DFT results

Within r²SCAN+rVV10, an unsupported (100) nanosheet comprising 6 cationic layers of orthorhombic Pca21-HfO2 (polar axis c, 1×2 cell, bare, doped with 1 N for O and 1 F for O per 51 Å² cell, dopants in the second cation layer) (remark: not checked against measurements; the doped film is only metastable) is found to have a solution energy of N taking up HF and NH3 and giving off H2O of 1.927 eV per N and an E_vac offset change vs. undoped film (dopant-side face − far face) of -0.42 eV.